crystal & symmetry & system & method & remark & result \\
\hline
low quartz (silicon dioxide) & - & B$_{\mathrm{Si}}$–Cu$_{\mathrm{i}}$ complex, spin state with total moment 1 μB for defect charge +1 and 0 μB for defect charge 0 & HISS & such barriers missed their lab check, and real ones can be far lower & Marcus capture barrier (hole capture at charge 0) 0.76 eV \\
InGaZnO4 & P2/m & Li on Zn's site next to interstitial F, Ga and Zn ordered in rows, charge -1, spin 1/2, about C1 symmetry, nucleus: Ga with 1 F at 1.87 Å and 5 O at 1.90 to 2.14 Å, 2.14 Å from the atom with the most spin & DD-PBE0 on HSE06 geometries & - & quadrupole coupling eQVzz/h of ⁶⁹Ga -25.7 MHz; net spin on the atom (in its Voronoi cell) -0.003 electrons \\
amorphous InGaZnO_x (In/Ga/Zn molar ratio 2/3/1) & - & O atom (neighbours Zn at 2.01 Å (which has 3 O), In at 2.12 Å (5 O), In at 2.15 Å (6 O), In at 2.30 Å (6 O); 2.71 Å from the defect) at an O vacancy (charge 0; the missing O was bonded to 2 In, 1 Ga and 1 Zn; nearest metals Zn at 1.6 Å, Ga at 1.7 Å, In at 2.4 Å, In at 2.6 Å and In at 3.5 Å) & HSE06 ΔSCF on r²SCAN geometries & not checked against measurements; a learned potential made the glass & core-level O 1s binding-energy shift (relative to its element's mean in the defect-free film) 0.06 eV \\
osmium & P6$_3$/mmc & vacancy-mediated Hf diffusion, occupying the Os lattice site, associated with a missing Os atom & r2SCAN meta-GGA & - & Bader charge of Hf (at the transition state) 1.70 e; magnetic moment of Hf (at the transition state) 0 μB; relaxation volume (at the transition state) 4.5 Å³; shortest Hf-Os distance (at the transition state) 2.69 Å \\
amorphous In-Ga-Zn oxide (In:Ga:Zn = 2:1:3) & - & Zn atom (neighbours O at 1.91, 1.92, 2.11 and 2.13 Å; nearest metal Ga at 2.88 Å; 3.93 Å from the defect) at an O vacancy (charge +2; the missing O was bonded to 1 In, 1 Ga and 2 Zn; nearest metals Zn at 2.2 Å, Ga at 2.3 Å, Zn at 2.4 Å, In at 2.6 Å and Zn at 3.4 Å) & HSE06 ΔSCF on r²SCAN geometries & not checked against measurements; a learned potential made the glass; without the cell's charged background, about 0.2 eV higher per unit of positive charge & core-level Zn 2p binding-energy shift (relative to its element's mean in the defect-free film) 0.11 eV \\
dangling O bond (O bonded to only one Si) near the amorphous SiO$_2$/single-layer MoS$_2$ interface & - & 0.7 Å into the a-SiO$_2$ from interface 2 & HSE06+D3(BJ) & one site in one model; includes a wider rearrangement of the stack; the defect moves or rebonds away from this site; this method missed its lab check & transition level above valence band of monolayer MoS2 (+1/-1) 0.91 eV \\
initially clean asymmetric-dimer Ge(100)-p(2×2) with Cl added to a coverage of 4.7 × 10¹⁴ atoms/cm² & - & recoil ejection of Cl from the surface, 4.054 eV Cl recoil perpendicular to and away from the surface, outermost site, 1 Cl–Ge surface bond, cell area 1.28 nm², 0 K, one run & r²SCAN molecular dynamics & - & magnetic moment within the Cl's atomic spheres (at 13.15 fs) 0.00 μB; magnetic moment within the Cl's atomic spheres (at 25.11 fs) 0.00 μB; magnetic moment within the Cl's atomic spheres (at 43.21 fs) 0.00 μB; magnetic moment within the Cl's atomic spheres (at 67.1 fs) 0.44 μB; magnetic moment within the Cl's atomic spheres (at 93.89 fs) 0.50 μB \\
bare Ta(110) & - & O atom (bonded to H and C, and to 2 Ta of the surface) of intact adsorbed acetic acid, coverage 0.81 per nm² & r²SCAN+rVV10 & at best metastable, as a reacted form is lower & bond length O-H 0.97 Å; bond length O-C 1.48 Å; shortest bond length O-Ta (to the surface) 2.23 Å; longest bond length O-Ta (to the surface) 2.42 Å; height above the adsorbate-free surface's top heavy atom 1.8 Å \\
MnCl$_2$(10$\bar{1}$4) facet & - & reaction Mn(NMe3)2* + 2 Cl* → Mn vacancy + MnCl2(NMe3)2(g) at a top Mn atom (originally bonded to 5 Cl), periodic surface cell, 1.58 nm² in area & rev-vdW-DF2//r²SCAN+rVV10 & not checked against measurements; a state may be metastable & desorption energy of the etch product 1.64 eV \\
Si$_3$Ge:Al (P-4m2, [Al] = 1.9×10²⁰ cm⁻³, 0.521% of Si sites) & - & ordered alloy, periodic neutral dopants, 2Si+2Ge neighbor site, undoped r2SCAN lattice parameters, site sym. mm2, w/o SOC & TASK on r²SCAN geometries & the same calculation in HSE06 missed its lab check; another form is close in energy, and other methods may prefer it & optical effective mass of the holes 0.293 m_e; unscreened plasma energy 0.941 eV \\
Si–H bond scission by F⁻(aq) in the silicon model cluster SiH(SiH$_3$)$_2$–H & - & no explicit water beyond the model, etchant concentration 1 mol·L⁻¹, associative mechanism & LC-ωPBE-D3(BJ)/SMD//B3LYP-D4 & this method missed its lab check; the change with temperature is unreliable; rough, as its top isn't a saddle; with so few waters the barrier may be far off & log10 of the Eyring rate per bond in s⁻¹ (80 °C, 1 mol/L of etchant) -0.1 \\
β-Si3N4 & P63/m & C on Si's site next to Hf on Si's site, charge -3, spin 1/2, about C1 symmetry, nucleus: N with 1 C at 1.42 Å and 2 Si at 1.70 to 1.72 Å, 1.42 Å from the atom with the most spin & HSE06 hybrid DFT & - & principal ¹⁴N hyperfine value (smallest in size) 2.31 MHz; principal ¹⁴N hyperfine value (middle in size) 2.66 MHz; principal ¹⁴N hyperfine value (largest in size) 9.36 MHz; core-polarization part of the isotropic ¹⁴N hyperfine coupling -1.38 MHz \\
pristine W(110) & - & C atom (bonded to N and 2 C, and to W of the surface; C-N 1.41 Å, C-C 1.42 to 1.45 Å, C-surface W 2.20 Å) of intact adsorbed benzotriazole, surface coverage 0.88 nm⁻² & RPBE ΔSCF on r²SCAN+rVV10 geometries & its lab check passed, but had no case like this & core-level C 1s binding energy (from the Fermi level, calibrated to one measured line) 285.41 eV \\
Al4Sb3As & P-43m & Sn on Sb's site, an ordered alloy, in the growth that favours it most, with chemical potentials relative to the elements of 0 eV for Sn and -0.48 eV for Sb & r²SCAN+rVV10 with HSE06 band edges & not checked against measurements & formation energy with Fermi level at valence band top (charge -1) 1.52 eV; formation energy with Fermi level in mid gap 0.80 eV \\
gaseous Sc(OH)(OiPr) & - & name: hydroxo(isopropoxo)scandium & ωB97M-V//ωB97X-D3(BJ) & not checked against measurements & adiabatic electron affinity 0.67 eV \\
the reaction CH3CH2I* → C2H5* + I* on Ru(0001) precovered with 2.5 acac per nm² & - & 1.59 nm² cell, acac: acetylacetonate & r²SCAN+rVV10//rev-vdW-DF2 & the same calculation in rev-vdW-DF2 missed its lab check on clean surfaces' barriers; any barrier to entering the layer is left out & energy of the transition state relative to the gas-phase reactant -1.48 eV \\